1. Ra2CdPoO6 (space group Fm-3m, No. 225): r²SCAN shifted to the HSE06 gap+SOC long-wavelength refractive index 2.31, electronic part of the relative permittivity (ε_el) 5.35, n(589 nm) 2.26, optical absorption edge at 1 μm⁻¹ (direct transitions only) 1.12 eV, calculated optical absorption onset relative to E_g 0.33 eV, optical absorption edge at 10 μm⁻¹ (direct transitions only) 2.85 eV
2. HfZr3Pt2 (space group P4mm): r2SCAN width of the energy range where the principal components of Re ε differ in sign 0.00 eV, average interband ε₂ between 800 and 2500 nm 34